SnO2 (P42/mnm) with Ta on 2.08% of the Sn sites (5.7×10²⁰ cm⁻³), periodic array of neutral dopants, at the undoped r2SCAN lattice, no spin-orbit coupling | r2SCAN (remark: not checked against measurements) | mean energy of the second-lowest Ta d level in the conduction band (above the valence band edge) 4.36 eV | bottom of the second-lowest Ta d level in the conduction band (above the valence band edge) 4.08 eV | top of the second-lowest Ta d level in the conduction band (above the valence band edge) 4.60 eV | filling of the second-lowest Ta d level in the conduction band 0.0 % | share on Ta of the second-lowest Ta d level in the conduction band 59 %
tetragonal SnO₂ (P42/mnm) doped with 8.6×10²⁰ cm⁻³ Ta (3.12% of the Sn sites), periodic array of neutral dopants, at the undoped r2SCAN lattice, no spin-orbit coupling | r2SCAN (remark: not checked against measurements) | mean energy of the second-lowest Ta d level in the conduction band (above the valence band edge) 4.37 eV | bottom of the second-lowest Ta d level in the conduction band (above the valence band edge) 4.16 eV | top of the second-lowest Ta d level in the conduction band (above the valence band edge) 4.52 eV | filling of the second-lowest Ta d level in the conduction band 0.0 % | share on Ta of the second-lowest Ta d level in the conduction band 64 %
SnO₂ (tetragonal, P42/mnm) with 6.25% Ta occupancy of the Sn site (1.7×10²¹ cm⁻³), periodic array of neutral dopants, at the undoped r2SCAN lattice, no spin-orbit coupling | r2SCAN (remark: not checked against measurements) | mean energy of the second-lowest Ta d level in the conduction band (above the valence band edge) 3.47 eV | bottom of the second-lowest Ta d level in the conduction band (above the valence band edge) 3.37 eV | top of the second-lowest Ta d level in the conduction band (above the valence band edge) 3.52 eV | filling of the second-lowest Ta d level in the conduction band 1 % | share on Ta of the second-lowest Ta d level in the conduction band 63 %
ZnO (P63mc) with Ta on 2.08% of the Zn sites (8.8×10²⁰ cm⁻³), periodic array of neutral dopants, at the undoped r2SCAN lattice, site symmetry 3m, no spin-orbit coupling | HSE06 on r²SCAN geometries (remark: not checked against measurements; its carriers are neither clearly free nor bound) | mean energy of the second-lowest Ta d level in the conduction band (above the valence band edge) 5.39 eV | bottom of the second-lowest Ta d level in the conduction band (above the valence band edge) 5.32 eV | top of the second-lowest Ta d level in the conduction band (above the valence band edge) 5.56 eV | filling of the second-lowest Ta d level in the conduction band 0.0 % | share on Ta of the second-lowest Ta d level in the conduction band 48 %